crystal; space group; case; method; remark; result
intermetallic Ni₂Co₃Pd₂; C2/m, #12; -; DFT (r2SCAN); -; net spin moment 1.1 μB/atom
calcium yttrium selenide (Ca₂YSe₃); P3̄m1, #164; -; HISS; -; "mean density of states in a window of roughly ±0.2 eV centred on EF 0.214 states/eV per atom; Hill shear modulus 41.46 GPa; VRH-averaged elastic modulus E 101.8 GPa; elastic stiffness constant C11 114.9 GPa; elastic stiffness constant C12 30.79 GPa; elastic stiffness constant C13 40.75 GPa"
ZrTaFe₂Ir₂Ga₂; P4̄m2, #115; -; PBEsol+DMFT; -; "largest persistent d-electron local moment in the paramagnet 0.689 μB; largest instantaneous d-shell magnetic moment 1.794 μB; quasiparticle mass enhancement 2.102"
sodium bismuth tin oxide (NaBiSn₂O₆); P4/mmm, #123; -; HSEsol; -; calculated minimum direct energy gap 4.333 eV
Sc₃In₃Sb₂Se₄; P1̄, #2; cell parameters taken from Sc₃In₃Sb₂Te₄; DFT (PBEsol); -; calculated bandgap 0.0 eV
Ta2RuCo; P4/mmm; at 8 GPa; DFT (PBEsol); -; relative change in volume ΔV/V0 -2.914 %
CrMnAs2; Pmn21; +1% biaxial strain in the (100) plane; HSEsol; doubtful: it relaxed to a cell whose proportions differ from the given one's by over 8%; volume per atom 17 Å³/atom
Sc3CoGa3Ge2; P-62m; +1.5% uniaxial strain along [1-100]; DFT (r2SCAN); -; "unit-cell parameter a 6.699 Å; unit-cell parameter c 3.924 Å; density ρ 6.024 g/cm3; mean NN distance 2.572 Å; minimum distance from Sc to its nearest neighbors 2.636 Å; longest Sc–neighbour distance in the first coordination sphere 3.167 Å"